Relaxed structures from a DFT study of a regular Si-Si bond near the interface of SiO2 on Si(001) (model 3)

They can include metastable forms and reference structures, such as a clean host or a free molecule. Learned potentials proposed many of the starting structures, and made any amorphous part.

A reaction's end (H8O69SSi133), relaxed in r2SCAN:
211
Lattice="10.8886 0 0 0 10.8886 0 0.5359 0.1607 30.0152" pbc="T T T"
O 2.817 8.183 0.142
O 8.326 2.697 0.233
Si 4.39 4.1 0.633
Si 1.659 7.094 0.595
Si 3.937 9.306 0.615
Si 1.291 1.272 0.706
Si 9.142 9.09 0.738
Si 7.252 1.558 0.758
Si 9.442 3.766 0.819
Si 7.456 7.37 0.758
Si 2.815 5.404 1.844
Si 5.582 8.201 1.932
Si 2.839 0.027 1.959
Si 5.681 2.766 2.044
Si 8.332 5.511 1.954
Si 0.096 8.202 1.96
Si 8.303 10.839 2.083
Si 0.051 2.609 2.164
Si 4.235 1.38 3.318
Si 1.491 4.079 3.315
Si 4.226 6.755 3.251
Si 1.463 9.562 3.336
Si 6.991 4.158 3.387
Si 9.721 6.783 3.366
Si 6.846 9.559 3.397
Si 9.636 1.259 3.506
Si 2.86 8.147 4.625
Si 2.864 2.732 4.682
Si 8.3 2.732 4.747
Si 0.168 5.428 4.728
Si 5.566 5.463 4.711
Si 8.287 8.162 4.679
Si 5.541 0.036 4.753
Si 0.152 10.842 4.805
Si 4.185 9.511 6.049
Si 1.512 1.37 6.081
Si 6.924 1.387 6.098
Si 4.218 4.089 6.065
Si 9.688 4.07 6.088
Si 1.528 6.809 6.055
Si 6.938 6.818 6.07
Si 9.638 9.49 6.099
Si 5.572 2.742 7.443
Si 8.307 5.437 7.415
Si 2.871 5.453 7.437
Si 0.139 8.14 7.424
Si 5.569 8.182 7.425
Si 2.851 10.877 7.425
Si 8.296 10.895 7.44
Si 0.149 2.713 7.454
Si 4.21 1.364 8.771
Si 9.662 1.357 8.817
Si 1.514 4.078 8.797
Si 6.954 4.089 8.797
Si 4.23 6.816 8.809
Si 9.677 6.778 8.781
Si 1.487 9.518 8.784
Si 6.921 9.546 8.797
Si 11.033 5.422 10.148
Si 8.3 8.148 10.105
Si 5.556 10.927 10.146
Si 2.881 2.719 10.153
Si 8.298 2.729 10.18
Si 5.606 5.45 10.157
Si 2.849 8.179 10.162
Si 11.037 10.875 10.157
Si 1.526 1.353 11.509
Si 6.888 1.395 11.535
Si 4.256 4.079 11.515
Si 9.683 4.085 11.538
Si 1.511 6.767 11.51
Si 6.971 6.809 11.515
Si 9.652 9.49 11.464
Si 4.197 9.583 11.511
Si 10.978 8.093 12.823
Si 5.584 8.21 12.796
Si 8.252 10.841 12.771
Si 11.07 2.71 12.854
Si 2.917 5.43 12.873
Si 8.328 5.453 12.911
Si 2.862 10.925 12.94
Si 5.571 2.778 12.975
Si 9.613 1.311 14.057
Si 1.45 9.437 14.131
Si 1.575 4.049 14.232
Si 4.289 6.862 14.181
Si 6.933 9.512 14.194
Si 6.972 4.165 14.341
Si 9.675 6.793 14.315
Si 4.211 1.415 14.371
Si 10.887 10.748 15.384
Si 8.391 2.683 15.516
Si 2.841 8.149 15.498
Si 11.11 5.399 15.584
Si 8.259 8.178 15.62
Si 5.657 10.907 15.585
Si 5.76 5.758 15.661
Si 3.042 2.96 15.781
O 1.035 0.869 16.153
Si 10.11 3.661 16.775
Si 4.109 9.622 16.768
Si 7.274 1.162 16.903
Si 4.204 4.632 16.879
Si 1.784 6.572 16.901
Si 9.384 9.756 16.87
H 3.149 10.662 17.217
Si 0.798 2.012 17.275
O 2.322 2.597 17.27
Si 6.908 7.149 17.258
O 3.001 5.615 17.444
O 8.349 10.916 17.42
H 9.68 4.049 18.131
O 6.717 1.995 18.194
O 4.989 4.018 18.165
O 1.059 7.217 18.225
O 9.968 8.991 18.198
Si 5.405 8.601 18.409
O 11.127 1.26 18.598
Si 6.283 3.391 18.889
O 7.53 4.44 18.917
O 9.548 6.43 18.943
Si 10.575 7.688 18.947
Si 7.968 6.008 19.123
H 2.247 8.792 19.072
O 6.033 9.869 19.275
O 4.899 7.511 19.55
S 2.778 9.94 19.523
Si 10.791 1.34 20.175
O 5.807 3.081 20.388
O 10.956 8.196 20.441
O 9.191 1.296 20.496
O 0.578 2.702 20.688
O 7.734 6.296 20.721
O 4.576 0.778 20.836
H 2.537 9.609 20.8
Si 5.623 10.431 20.751
O 0.471 10.902 20.912
O 3.201 2.965 21.019
Si 4.65 7.661 21.151
Si 4.664 2.344 21.255
O 6.937 0.174 21.423
O 1.599 5.025 21.382
Si 10.751 9.483 21.409
O 3.107 7.279 21.474
Si 8.507 0.333 21.622
Si 1.736 3.401 21.565
O 5.042 9.173 21.606
O 9.159 9.731 21.573
O 5.553 6.642 22.014
Si 7.053 6.075 22.179
Si 2.362 6.109 22.309
O 7.016 4.516 22.641
O 5.16 2.554 22.785
O 0.605 9.189 22.802
O 8.772 0.97 23.077
O 1.46 2.9 23.073
O 3.471 5.249 23.116
O 7.789 6.926 23.347
O 1.382 6.763 23.403
Si 6.198 3.491 23.607
H 1.957 3.274 23.809
Si 0.655 8.083 23.973
O 10.065 7.666 24.395
Si 8.087 1.192 24.516
O 7.179 2.531 24.458
O 5.354 4.383 24.667
Si 3.921 5.115 24.652
Si 8.588 7.17 24.733
O 7.191 10.772 24.909
O 1.417 8.695 25.239
O 2.754 4.186 25.305
O 4.024 6.566 25.338
O 8.671 5.761 25.541
O 9.301 1.42 25.558
O 7.932 8.327 25.667
O 5.423 8.819 25.721
Si 6.876 9.533 25.915
H 2.884 10.631 25.93
O 0.749 2.681 26.161
Si 4.534 7.65 26.428
Si 2.171 9.459 26.446
Si 2.033 3.555 26.607
Si 10.154 2.221 26.663
O 9.351 3.587 27.022
Si 8.954 5.162 27.018
O 3.243 8.389 27.07
O 3.113 2.604 27.336
O 5.284 4.141 27.421
O 6.93 10.166 27.413
O 5.404 6.822 27.529
O 1.632 4.782 27.571
O 1.094 9.95 27.552
O 5.373 1.432 27.73
O 10.175 6.016 27.692
O 10.364 1.183 27.896
O 7.598 5.337 27.872
Si 4.566 2.803 28.012
Si 6.011 5.432 28.108
Si 6.153 0.215 28.48
Si 0.578 5.519 28.547
Si 11.027 10.751 28.58
O 9.915 9.725 29.174
O 1.374 6.719 29.281
H 7.702 7.299 29.34
O 5.097 10.175 29.288
O 7.215 0.913 29.473
O 4.414 3.091 29.601
O 10.921 4.432 29.603
H 2.337 2.363 29.712
O 5.736 5.355 29.71
O 0.959 0.308 29.898

A reaction's end (H8O69SSi133), relaxed in r2SCAN:
211
Lattice="10.8886 0 0 0 10.8886 0 0.5359 0.1607 30.0152" pbc="T T T"
O 2.834 8.219 0.133
O 8.338 2.732 0.232
Si 4.424 4.124 0.618
Si 1.679 7.129 0.589
Si 3.954 9.341 0.609
Si 1.306 1.313 0.694
Si 9.167 9.115 0.738
Si 7.272 1.584 0.755
Si 9.447 3.802 0.828
Si 7.476 7.401 0.756
Si 2.844 5.436 1.824
Si 2.857 0.066 1.946
Si 5.602 8.24 1.924
Si 5.704 2.796 2.042
Si 8.345 5.548 1.962
Si 0.121 8.234 1.96
Si 8.329 10.871 2.076
Si 0.071 2.65 2.156
Si 4.247 6.791 3.238
Si 4.255 1.414 3.311
Si 1.516 4.118 3.302
Si 1.489 9.601 3.327
Si 7.009 4.191 3.386
Si 9.744 6.819 3.365
Si 6.87 9.595 3.39
Si 9.658 1.299 3.494
Si 2.887 8.187 4.614
Si 5.567 0.074 4.746
Si 2.888 2.774 4.671
Si 8.327 2.771 4.74
Si 0.198 5.467 4.721
Si 5.587 5.505 4.7
Si 8.313 8.203 4.674
Si 0.18 10.89 4.787
Si 1.557 6.853 6.046
Si 4.212 9.55 6.043
Si 1.533 1.415 6.068
Si 6.953 1.426 6.091
Si 4.242 4.132 6.052
Si 9.715 4.111 6.079
Si 6.962 6.856 6.059
Si 9.672 9.542 6.079
Si 8.334 0.049 7.428
Si 0.177 2.76 7.445
Si 5.601 2.789 7.426
Si 2.904 5.498 7.426
Si 8.333 5.481 7.405
Si 0.174 8.201 7.404
Si 5.599 8.22 7.418
Si 2.872 10.924 7.409
Si 4.232 1.414 8.743
Si 9.7 6.851 8.745
Si 9.695 1.405 8.81
Si 1.543 4.131 8.783
Si 6.979 4.132 8.789
Si 4.264 6.853 8.808
Si 1.524 9.563 8.782
Si 6.964 9.582 8.777
Si 5.589 0.081 10.092
Si 2.919 2.775 10.136
Si 0.182 5.52 10.096
Si 8.325 8.184 10.107
Si 0.18 10.922 10.149
Si 8.325 2.777 10.169
Si 5.638 5.489 10.164
Si 2.898 8.227 10.163
Si 1.58 1.396 11.484
Si 6.885 1.429 11.499
Si 4.28 4.128 11.527
Si 9.707 4.207 11.458
Si 1.543 6.828 11.504
Si 6.998 6.842 11.538
Si 9.674 9.54 11.454
Si 4.292 9.615 11.49
Si 0.231 2.857 12.714
Si 8.226 10.868 12.738
Si 5.641 8.248 12.85
Si 11.022 8.17 12.819
Si 2.973 0.076 12.89
Si 2.956 5.507 12.883
Si 8.362 5.489 12.931
Si 5.597 2.802 12.972
Si 9.569 1.524 13.794
Si 1.573 9.502 14.076
Si 1.609 4.09 14.185
Si 4.303 6.934 14.251
Si 9.728 6.852 14.309
Si 7.005 9.527 14.28
Si 4.282 1.415 14.396
Si 6.995 4.158 14.355
Si 10.943 0.126 14.93
Si 8.417 2.637 15.508
Si 11.143 5.431 15.529
H 9.855 10.181 15.535
Si 2.804 8.189 15.61
Si 3.035 2.957 15.733
Si 5.769 5.737 15.677
Si 8.346 8.164 15.727
Si 5.685 10.876 15.683
O 0.759 1.194 15.926
Si 10.049 3.778 16.726
Si 4.195 4.6 16.869
Si 4.127 9.598 16.909
Si 7.393 1.046 16.97
Si 1.735 6.532 16.982
Si 0.715 2.154 17.226
O 2.291 2.578 17.203
Si 6.993 7.015 17.307
Si 9.395 9.459 17.343
S 0.648 9.653 17.309
O 2.996 5.58 17.456
O 8.478 10.819 17.56
H 3.315 10.59 17.674
H 9.5 4.218 18.004
O 4.991 3.893 18.106
O 6.782 1.897 18.227
O 0.887 6.926 18.333
Si 5.451 8.444 18.426
O 11.142 1.405 18.585
H 0.886 9.644 18.633
O 9.39 8.491 18.69
Si 6.244 3.268 18.901
O 7.473 4.309 19.038
Si 7.94 5.851 19.24
Si 10.47 7.347 19.203
O 9.566 6.012 19.318
O 6.013 9.731 19.31
O 4.773 7.431 19.546
Si 10.826 1.194 20.147
O 5.715 2.971 20.378
O 9.233 1.071 20.478
O 11.04 7.965 20.594
O 0.593 10.649 20.613
O 4.584 0.661 20.813
O 7.532 6.309 20.752
Si 5.608 10.302 20.78
O 0.542 2.47 20.895
O 3.146 2.824 21.082
Si 4.499 7.572 21.145
Si 4.618 2.215 21.274
O 2.96 7.161 21.423
Si 10.883 9.357 21.415
O 1.501 4.864 21.461
O 6.971 10.812 21.468
O 4.854 9.099 21.569
Si 8.54 0.175 21.651
Si 1.701 3.25 21.689
O 9.309 9.637 21.686
O 5.395 6.601 22.067
Si 6.9 6.049 22.218
Si 2.258 6.009 22.318
O 6.914 4.475 22.623
O 5.15 2.429 22.793
O 0.775 9.195 22.816
O 8.751 0.936 23.055
O 3.405 5.196 23.121
O 1.508 2.788 23.219
O 1.306 6.689 23.426
O 7.621 6.895 23.398
Si 6.148 3.423 23.601
H 1.97 3.25 23.927
Si 0.619 8.05 23.953
O 9.956 7.731 24.17
O 7.177 2.513 24.449
Si 8.097 1.183 24.505
Si 3.896 5.103 24.646
O 5.294 4.306 24.656
Si 8.551 7.179 24.69
O 7.215 10.762 24.92
O 2.723 4.223 25.344
O 4.063 6.567 25.295
O 1.262 8.559 25.328
O 9.324 1.443 25.526
O 8.751 5.782 25.5
O 7.945 8.316 25.684
O 5.436 8.831 25.724
H 2.788 10.537 25.755
Si 6.894 9.528 25.927
O 0.759 2.696 26.206
Si 4.537 7.653 26.403
Si 2.115 9.41 26.409
Si 10.15 2.235 26.66
Si 2.043 3.566 26.65
O 9.345 3.604 27.009
Si 8.985 5.188 26.988
O 3.23 8.382 27.025
O 3.146 2.609 27.336
O 5.32 4.153 27.409
O 6.955 10.167 27.423
O 5.39 6.832 27.52
O 1.122 9.99 27.55
O 1.671 4.782 27.634
O 5.413 1.449 27.714
O 10.211 6.03 27.667
O 7.619 5.397 27.819
O 10.337 1.186 27.887
Si 4.602 2.817 28.003
Si 6.034 5.455 28.087
Si 6.181 0.233 28.476
Si 0.595 5.551 28.557
Si 11.037 10.775 28.573
O 9.943 9.735 29.173
O 1.379 6.765 29.28
H 7.732 7.323 29.337
O 5.112 10.206 29.28
O 7.237 0.934 29.471
O 4.453 3.108 29.592
O 10.916 4.482 29.615
H 2.358 2.407 29.705
O 5.782 5.369 29.693
O 0.966 0.357 29.884

A reaction's end (H8O69SSi133), relaxed in HSE06:
211
Lattice="10.8886 0 0 0 10.8886 0 0.5359 0.1607 30.0152" pbc="T T T"
O 2.83 8.178 0.174
O 8.327 2.7 0.269
Si 4.406 4.106 0.646
Si 1.674 7.089 0.622
Si 3.947 9.3 0.643
Si 1.3 1.267 0.725
Si 7.258 1.555 0.781
Si 7.473 7.37 0.797
Si 9.161 9.093 0.764
Si 9.444 3.765 0.852
Si 2.835 5.407 1.868
Si 2.839 0.017 1.982
Si 8.338 5.509 1.99
Si 0.108 8.197 1.982
Si 5.593 8.2 1.959
Si 5.684 2.763 2.061
Si 8.312 10.838 2.104
Si 0.06 2.604 2.182
Si 4.238 1.377 3.332
Si 1.502 4.077 3.328
Si 4.237 6.756 3.275
Si 6.992 4.154 3.407
Si 9.731 6.782 3.388
Si 1.469 9.556 3.359
Si 6.856 9.56 3.415
Si 9.644 1.258 3.524
Si 2.868 8.146 4.643
Si 2.871 2.731 4.694
Si 0.181 5.425 4.74
Si 5.572 5.462 4.729
Si 8.295 8.162 4.691
Si 5.548 0.037 4.763
Si 8.306 2.731 4.76
Si 0.159 10.84 4.82
Si 1.518 1.371 6.09
Si 6.93 1.387 6.107
Si 4.222 4.088 6.076
Si 9.696 4.07 6.095
Si 1.536 6.807 6.067
Si 6.946 6.819 6.08
Si 4.194 9.513 6.058
Si 9.643 9.489 6.109
Si 5.578 2.743 7.447
Si 8.315 5.438 7.419
Si 2.877 5.452 7.444
Si 0.145 8.139 7.428
Si 5.576 8.183 7.43
Si 2.86 10.88 7.43
Si 8.301 10.894 7.444
Si 0.154 2.714 7.458
Si 4.215 1.37 8.774
Si 9.667 1.357 8.816
Si 1.518 4.08 8.799
Si 6.96 4.09 8.795
Si 4.235 6.818 8.81
Si 9.681 6.781 8.782
Si 1.494 9.519 8.78
Si 6.926 9.547 8.799
Si 11.038 5.426 10.145
Si 8.303 8.15 10.103
Si 5.561 10.929 10.142
Si 11.045 10.877 10.147
Si 2.886 2.726 10.153
Si 8.302 2.729 10.173
Si 5.612 5.452 10.15
Si 2.853 8.181 10.158
Si 1.531 1.354 11.498
Si 6.892 1.398 11.529
Si 4.26 4.09 11.511
Si 9.683 4.088 11.524
Si 1.514 6.772 11.504
Si 6.971 6.81 11.508
Si 9.663 9.492 11.452
Si 4.198 9.587 11.5
Si 11.071 2.715 12.832
Si 10.981 8.097 12.814
Si 5.582 8.213 12.782
Si 8.265 10.843 12.753
Si 2.923 5.447 12.869
Si 8.328 5.453 12.895
Si 2.865 10.927 12.926
Si 5.571 2.78 12.961
Si 9.617 1.324 14.039
Si 1.448 9.449 14.12
Si 1.574 4.052 14.203
Si 4.278 6.894 14.185
Si 6.946 9.508 14.163
Si 6.966 4.171 14.319
Si 9.674 6.791 14.296
Si 4.218 1.41 14.353
Si 10.871 10.749 15.364
Si 8.385 2.688 15.49
Si 2.833 8.188 15.518
Si 5.673 10.894 15.547
Si 11.119 5.403 15.553
Si 5.749 5.761 15.635
Si 8.242 8.159 15.599
Si 3.03 2.957 15.746
O 1.008 0.828 16.196
Si 10.103 3.671 16.735
Si 4.191 4.63 16.839
Si 4.12 9.667 16.78
Si 9.366 9.737 16.834
Si 7.275 1.156 16.869
Si 1.778 6.578 16.89
O 2.306 2.599 17.229
Si 6.891 7.136 17.239
H 3.282 10.809 17.214
Si 0.782 2.024 17.259
O 2.998 5.615 17.408
O 8.347 10.909 17.386
O 4.981 3.999 18.111
H 9.672 4.065 18.087
O 9.982 8.972 18.147
O 6.71 1.988 18.158
O 1.032 7.181 18.214
Si 5.394 8.586 18.386
H 1.721 9.781 18.503
O 11.145 1.317 18.621
Si 6.267 3.381 18.849
O 7.511 4.428 18.885
O 9.513 6.416 18.903
Si 10.55 7.663 18.922
Si 7.942 5.992 19.106
O 5.983 9.865 19.259
O 4.915 7.496 19.536
S 2.561 9.526 19.512
H 2.859 10.82 19.673
Si 10.769 1.345 20.19
O 5.773 3.089 20.344
O 10.874 8.157 20.425
O 9.172 1.279 20.505
O 7.721 6.266 20.706
Si 5.608 10.425 20.736
O 4.578 0.785 20.774
O 0.542 2.688 20.758
O 0.473 10.889 20.861
O 3.174 2.939 21.019
Si 4.629 7.65 21.13
Si 4.652 2.344 21.226
O 1.573 4.989 21.449
O 3.112 7.204 21.445
Si 10.775 9.466 21.376
O 6.933 10.996 21.427
O 4.918 9.198 21.543
Si 8.502 0.303 21.63
Si 1.723 3.37 21.611
O 9.186 9.728 21.584
O 5.581 6.712 22.025
Si 7.057 6.085 22.176
Si 2.364 6.087 22.33
O 6.975 4.531 22.641
O 5.167 2.538 22.748
O 0.631 9.177 22.764
O 8.747 0.951 23.079
O 1.497 2.846 23.116
O 3.482 5.241 23.134
O 7.828 6.908 23.341
O 1.412 6.775 23.424
Si 6.18 3.48 23.593
H 1.967 3.249 23.85
Si 0.674 8.103 23.958
O 7.17 2.527 24.435
O 10.084 7.69 24.387
Si 8.079 1.194 24.519
O 5.327 4.328 24.675
Si 3.919 5.101 24.67
Si 8.615 7.182 24.727
O 7.188 10.784 24.94
O 1.423 8.742 25.217
O 2.735 4.2 25.327
O 4.058 6.548 25.35
O 9.299 1.447 25.545
O 8.712 5.785 25.553
O 7.942 8.339 25.648
O 5.436 8.81 25.747
Si 6.883 9.533 25.932
H 2.903 10.643 25.963
O 0.755 2.676 26.189
Si 4.54 7.64 26.441
Si 2.175 9.466 26.447
Si 2.034 3.555 26.632
Si 10.152 2.223 26.666
O 9.359 3.596 27.025
Si 8.972 5.172 27.026
O 3.235 8.376 27.054
O 3.131 2.614 27.347
O 5.314 4.132 27.44
O 6.928 10.162 27.433
O 1.631 4.766 27.609
O 5.393 6.814 27.552
O 1.094 9.945 27.554
O 10.189 6.012 27.719
O 5.375 1.428 27.767
O 10.347 1.163 27.882
O 7.608 5.358 27.864
Si 4.579 2.807 28.031
Si 6.025 5.432 28.121
Si 6.161 0.212 28.507
Si 0.584 5.513 28.58
Si 11.03 10.75 28.581
O 9.935 9.724 29.202
O 1.39 6.704 29.315
O 5.115 10.173 29.324
H 7.725 7.287 29.381
O 7.223 0.911 29.495
O 4.413 3.111 29.613
O 10.917 4.441 29.64
O 5.763 5.349 29.723
H 2.382 2.365 29.759
O 0.969 0.333 29.882

A reaction's end (H8O69SSi133), relaxed in HSE06:
211
Lattice="10.8886 0 0 0 10.8886 0 0.5359 0.1607 30.0152" pbc="T T T"
O 2.842 8.208 0.166
O 8.335 2.73 0.267
Si 4.43 4.128 0.632
Si 1.688 7.117 0.614
Si 3.958 9.33 0.638
Si 1.31 1.298 0.71
Si 7.271 1.578 0.777
Si 7.487 7.397 0.793
Si 9.177 9.115 0.763
Si 9.446 3.795 0.857
Si 2.856 5.435 1.85
Si 2.851 0.05 1.971
Si 8.348 5.54 1.994
Si 0.126 8.224 1.98
Si 5.608 8.233 1.95
Si 5.7 2.789 2.056
Si 8.33 10.866 2.097
Si 0.076 2.637 2.171
Si 4.252 1.406 3.325
Si 1.521 4.11 3.314
Si 4.253 6.788 3.262
Si 7.004 4.184 3.403
Si 9.748 6.814 3.384
Si 1.488 9.589 3.35
Si 6.874 9.591 3.408
Si 9.66 1.294 3.511
Si 2.889 8.181 4.631
Si 2.889 2.768 4.683
Si 0.204 5.46 4.731
Si 5.588 5.499 4.717
Si 8.316 8.198 4.685
Si 5.567 0.07 4.757
Si 8.326 2.765 4.751
Si 0.179 10.883 4.801
Si 1.534 1.411 6.076
Si 6.953 1.421 6.099
Si 4.241 4.126 6.062
Si 9.716 4.107 6.084
Si 1.559 6.845 6.056
Si 6.964 6.853 6.068
Si 4.213 9.546 6.051
Si 9.671 9.537 6.089
Si 8.332 0.044 7.434
Si 0.177 2.757 7.448
Si 5.601 2.784 7.431
Si 2.905 5.492 7.433
Si 8.336 5.477 7.407
Si 0.174 8.196 7.406
Si 5.6 8.217 7.422
Si 2.874 10.92 7.413
Si 4.232 1.412 8.745
Si 9.699 6.85 8.745
Si 9.694 1.402 8.808
Si 1.541 4.127 8.785
Si 6.981 4.129 8.786
Si 4.264 6.85 8.807
Si 1.525 9.558 8.778
Si 6.961 9.58 8.781
Si 5.586 0.078 10.094
Si 2.917 2.771 10.133
Si 0.182 5.521 10.092
Si 8.322 8.182 10.106
Si 0.181 10.918 10.139
Si 8.323 2.772 10.163
Si 5.641 5.486 10.156
Si 2.899 8.225 10.158
Si 9.702 4.207 11.443
Si 9.675 9.542 11.444
Si 1.581 1.385 11.474
Si 6.885 1.428 11.495
Si 4.282 4.127 11.514
Si 1.545 6.828 11.496
Si 6.993 6.839 11.531
Si 4.287 9.612 11.488
Si 0.231 2.854 12.684
Si 8.229 10.867 12.728
Si 5.635 8.245 12.841
Si 11.023 8.173 12.803
Si 2.966 0.068 12.888
Si 2.967 5.513 12.866
Si 8.357 5.485 12.915
Si 5.592 2.801 12.96
Si 9.56 1.545 13.774
Si 1.611 4.086 14.142
Si 1.556 9.507 14.081
Si 4.291 6.945 14.249
Si 6.979 4.169 14.336
Si 9.722 6.856 14.278
Si 7.009 9.52 14.263
Si 4.284 1.406 14.384
Si 10.9 0.123 14.908
Si 8.395 2.643 15.479
Si 11.152 5.435 15.467
H 9.828 10.18 15.528
Si 2.783 8.195 15.616
Si 3.024 2.96 15.696
Si 5.768 5.752 15.667
Si 8.353 8.164 15.707
Si 5.692 10.864 15.668
O 0.704 1.108 16.007
Si 10.026 3.811 16.659
Si 4.196 4.591 16.838
Si 4.14 9.587 16.901
Si 7.408 1.035 16.951
Si 1.729 6.507 16.954
H 1.121 10.648 17.01
O 2.254 2.586 17.147
Si 0.674 2.199 17.216
Si 7.008 7.018 17.301
Si 9.439 9.463 17.301
O 2.994 5.565 17.423
O 8.514 10.819 17.521
S 0.686 9.531 17.585
H 3.344 10.596 17.659
H 9.493 4.289 17.93
O 4.998 3.862 18.054
O 6.794 1.887 18.202
O 0.843 6.852 18.286
Si 5.46 8.439 18.429
O 11.117 1.473 18.585
O 9.373 8.404 18.583
Si 6.244 3.254 18.871
O 7.468 4.298 19.006
Si 7.939 5.833 19.241
Si 10.461 7.32 19.181
O 6.011 9.735 19.298
O 9.56 5.988 19.358
O 4.792 7.436 19.556
Si 10.825 1.229 20.151
O 5.699 2.974 20.343
O 9.234 1.111 20.491
O 11.037 7.99 20.538
O 0.599 10.706 20.633
O 7.506 6.278 20.745
O 4.584 0.668 20.788
Si 5.611 10.313 20.765
O 0.539 2.512 20.887
O 3.143 2.83 21.075
Si 4.515 7.588 21.153
Si 4.613 2.219 21.251
O 2.982 7.167 21.429
Si 10.889 9.381 21.36
O 6.975 10.826 21.442
O 1.521 4.88 21.474
Si 8.545 0.179 21.636
O 4.86 9.118 21.561
O 9.308 9.642 21.617
Si 1.705 3.265 21.687
O 5.417 6.642 22.094
Si 6.908 6.053 22.227
Si 2.271 6.028 22.329
O 6.891 4.484 22.639
O 5.153 2.426 22.765
O 0.756 9.199 22.772
O 8.75 0.888 23.065
O 3.41 5.219 23.142
O 1.513 2.794 23.213
O 1.308 6.715 23.418
O 7.673 6.881 23.389
Si 6.135 3.41 23.594
H 1.957 3.258 23.927
Si 0.627 8.083 23.932
O 9.976 7.761 24.209
O 7.173 2.496 24.421
Si 8.093 1.171 24.504
O 5.268 4.26 24.664
Si 3.893 5.092 24.663
Si 8.571 7.188 24.698
O 7.206 10.766 24.948
O 4.088 6.543 25.323
O 1.304 8.624 25.277
O 2.705 4.229 25.354
O 9.316 1.456 25.521
O 8.774 5.8 25.519
O 7.934 8.319 25.678
O 5.432 8.823 25.753
H 2.827 10.568 25.824
Si 6.887 9.527 25.945
O 0.761 2.683 26.219
Si 4.537 7.641 26.424
Si 2.127 9.423 26.413
Si 10.148 2.231 26.659
Si 2.038 3.561 26.66
O 9.355 3.607 27.011
Si 8.994 5.191 27
O 3.217 8.364 27.022
O 3.153 2.619 27.344
O 5.337 4.145 27.429
O 6.941 10.164 27.442
O 5.383 6.824 27.548
O 1.106 9.969 27.547
O 1.655 4.764 27.653
O 10.213 6.023 27.699
O 5.403 1.446 27.754
O 7.623 5.401 27.82
O 10.327 1.167 27.874
Si 4.603 2.821 28.021
Si 6.042 5.451 28.103
Si 6.178 0.229 28.503
Si 0.596 5.538 28.584
Si 11.036 10.768 28.572
O 9.952 9.734 29.2
O 1.394 6.739 29.311
O 5.122 10.203 29.319
H 7.747 7.307 29.377
O 7.237 0.93 29.494
O 4.44 3.128 29.604
O 10.912 4.482 29.649
H 2.397 2.397 29.748
O 5.798 5.361 29.709
O 0.976 0.368 29.866
